Calculated properties

compound; space group; system; method; remark; net spin magnetic moment per cell [μ_B]; maximum local spin moment [μ_B]
AlInO3; R32; Sn_In defect, Sn doping level: 25%; DFT-r2SCAN; doubtful: the k-mesh, or the interpolation on it, may be too coarse; 0.125; 0.048